Computed values

- Mo(PF3)4 adsorbed on Mo(110): rev-vdW-DF2 d_min(Mo_ads-Mo_surf) 2.52 Å, smallest bond length between P of the adsorbate and Mo of the surface 2.32 Å, smallest bond length between F of the adsorbate and Mo of the surface 2.32 Å, largest Mo-P bond length inside the adsorbate 3.10 Å, largest F-P bond length inside the adsorbate 1.71 Å